{"formula": "Zr2IrPtSi2", "sg": "Pmn21", "xc": "r2SCAN+SOC", "near-Fermi-level density of states (DOS, window half-width ≈ 0.4 eV) [states/eV per atom]": 0.456}
{"formula": "(100)-oriented monoclinic Ni5O8 surface", "sg": "C2/m, No. 12", "case": "13.5-Å-thick slab", "xc": "r2SCAN meta-GGA", "remark": "not the ground state", "conduction band minimum below the vacuum level [eV]": 5.03}
{"formula": "tetragonal ZnSb2", "sg": "P4_32_12, No. 96", "case": "point defect Cd_Zn, 1 in every 8 substituted", "xc": "DFT-LDA", "calculated maximum bandgap in the neighbourhood of the Fermi energy [eV]": 0.500, "calculated E_LUMO − E_HOMO [eV]": 0.500}
{"formula": "orthorhombic YNbN2O", "sg": "Pmc2_1, No. 26", "xc": "HSE12+SOC", "remark": "doubtful", "electron effective mass m* [m0]": 1.02}
{"formula": "(110)-oriented tetragonal Mg3HfNi4 surface", "sg": "P4/mmm, No. 123", "case": "10.9-Å-thick slab", "xc": "r2SCAN meta-GGA", "vacuum work function [eV]": 4.08}
{"formula": "tetragonal CaPt3P", "sg": "I4mm, No. 107", "case": "neutral point defect Ca_i, 25-atom supercell, referenced to the pure elements", "xc": "r2SCAN+SOC", "remark": "doubtful: it includes the strain energy of another functional's geometry", "formation enthalpy [eV]": 2.53}
{"formula": "parahibbingite (H3Fe2O3Cl)", "case": "point defect Co_Fe (4-fold site), 1 in every 8 substituted", "xc": "PBEsol+DMFT", "max. long-lived d moment (PM state) [Bohr magnetons]": 3.870, "largest equal-time local magnetic moment of any d shell [Bohr magnetons]": 3.887}
{"formula": "Y2AuZn7", "sg": "P-4m2", "case": "neutral Zn-on-Y antisite, 30-atom cell, from the pure elements", "xc": "SG4", "remark": "doubtful: it includes the strain energy of another functional's geometry", "formation enthalpy [eV]": 2.96}
{"formula": "cubic calcium metasilicate perovskite", "sg": "Pm-3m, No. 221", "case": "point defect Fe_Ca, 1 in every 8 substituted", "xc": "DFT (PBEsol)", "net spin magnetic moment per cell [Bohr magnetons]": 4, "maximum local spin moment [Bohr magnetons]": 3.574}
{"formula": "(010)-oriented orthorhombic Sc2MnRh3 surface", "sg": "Cmmm, No. 65", "case": "19.7-Å-thick slab", "xc": "r2SCAN meta-GGA", "remark": "doubtful: it includes the strain energy of another functional's geometry", "surface energy σ [J/m^2]": 1.88}
{"formula": "CrIn2SbO8", "sg": "Cmmm", "case": "S substituting for O (next to 1 Cr), 1 in 16", "xc": "DFT (PBEsol)", "net spin magnetic moment per cell [Bohr magnetons]": 2, "maximum local spin moment [Bohr magnetons]": 1.068}
{"formula": "ZrRh2", "sg": "Pnma", "xc": "vdW-DF-cx", "remark": "doubtful: it includes the strain energy of another functional's geometry", "formation energy per atom [eV atom⁻¹]": -0.74}
{"formula": "rhombohedral Ag4Al3", "sg": "R-3m, No. 166", "xc": "DFT (PBEsol)", "near-Fermi-level density of states (DOS, window half-width ≈ 0.2 eV) [states/eV per atom]": 0.260}
{"formula": "rhombohedral LaPdCuZn", "sg": "R3m, No. 160", "case": "point defect In_Zn, 1 in every 8 substituted", "xc": "r2SCAN meta-GGA", "unit-cell parameter a [Å]": 4.393, "lattice parameter c [Å]": 14.59, "average bond length at the dopant site (6 nearest neighbors) [Å]": 2.685, "relative change in volume per atom [%]": 1.376}
{"formula": "Zr4CN3", "sg": "P4/mmm", "case": "(110) surface, 6.9 Å film", "xc": "HSEsol", "remark": "doubtful: it includes the strain energy of another functional's geometry", "surface energy σ [J/m^2]": 1.72}
{"formula": "hexagonal SrGa5", "sg": "P6/mmm, No. 191", "xc": "DFT (PBEsol)", "K_0 [GPa]": 48}
{"formula": "orthorhombic BiAlO3", "sg": "Pcca, No. 54", "xc": "MACE-MPA-0 (machine-learned potential)", "volume [Å³/atom]": 13.9}
{"formula": "In2Al3P4Sb", "sg": "Cm", "xc": "PET-OMat-S (machine-learned potential)", "volume [Å³/atom]": 24.5}
{"formula": "L12 Fe3Pt", "sg": "Pm-3m", "case": "Zn substituting for Pt, 1 in 8", "xc": "DFT (PBEsol)", "near-Fermi-level density of states (DOS, window half-width ≈ 0.4 eV) [states/eV per atom]": 1.212, "spin polarization near E_F [%]": -26.08, "net spin magnetic moment per cell [Bohr magnetons]": 63.39, "maximum local spin moment [Bohr magnetons]": 2.583}
{"formula": "monoclinic Na3LiMn2Br4Cl4", "sg": "Pm, No. 6", "xc": "HSE06 hybrid DFT", "K_0 [GPa]": 16}
{"formula": "orthorhombic IrAlO4", "sg": "Cmmm, No. 65", "xc": "r2SCAN+rVV10", "near-Fermi-level density of states (DOS, window half-width ≈ 0.4 eV) [states/eV per atom]": 0.428}
{"formula": "FePt2Au", "case": "(11-20) film, thickness of about 8 Å, with substitution of the outermost Au by Ag", "xc": "DFT-LDA", "magnetic moment per atom [μ_B/atom]": 0.92}
{"formula": "monoclinic Zr2NiGeSi", "sg": "C2/m, No. 12", "xc": "DFT (PBEsol)", "formation energy per atom [eV atom⁻¹]": -0.96}
{"formula": "Cs3KAu2P2", "sg": "Pm", "case": "neutral F interstitial, 32-atom cell", "xc": "r2SCAN0", "net spin magnetic moment per cell [Bohr magnetons]": 1, "maximum local spin moment [Bohr magnetons]": 0.298}
{"formula": "tetragonal BaPt2Cd4", "sg": "P4_2/mnm, No. 136", "case": "point defect Hg_Cd, 1 in every 16 substituted", "xc": "DFT (PBEsol)", "near-Fermi-level density of states (DOS, window half-width ≈ 0.4 eV) [states/eV per atom]": 0.363}
{"formula": "(110)-oriented tetragonal Zr3Fe surface", "sg": "P4/mmm, No. 123", "case": "6.8-Å-thick slab", "xc": "HSE06 hybrid DFT", "calculated E_gap [eV]": 0.00}
{"formula": "Sc6IrSb2", "sg": "P31m", "case": "neutral Sc vacancy (12-fold site), 27-atom cell", "xc": "HSE06 hybrid DFT", "near-Fermi-level density of states (DOS, window half-width ≈ 0.4 eV) [states/eV per atom]": 0.630}
{"formula": "Ag4Zn", "sg": "C2/m", "case": "(100) surface, 9.5 Å film", "xc": "MACE-MPA-0 (machine-learned potential)", "surface energy σ [J/m^2]": 0.89}
{"formula": "TaPt", "sg": "P4/nmm", "case": "(110) surface, 9.4 Å film", "xc": "r2SCAN+D3(BJ)", "surface energy σ [J/m^2]": 2.66}
{"formula": "monoclinic WTa6", "sg": "C2/m, No. 12", "xc": "PET-MAD-S 1.6 (machine-learned potential)", "formation energy per atom [eV atom⁻¹]": -0.02}
{"formula": "Mn2Ge", "sg": "I4/mmm", "case": "(001) surface, 18.4 Å film", "xc": "DFT (PBEsol)", "mean nearest-neighbour distance [Å]": 2.450, "slab thickness between the outermost nuclei [Å]": 15.81, "min. internuclear distance [Å]": 2.421}
{"formula": "rhombohedral MgNi2IrO6", "sg": "R3, No. 146", "case": "point defect Sn_Ni (site 1 of 2), 1 in every 8 substituted", "xc": "r2SCAN+rVV10", "remark": "doubtful: it includes the strain energy of another functional's geometry", "ΔE_sub [eV]": -1.79}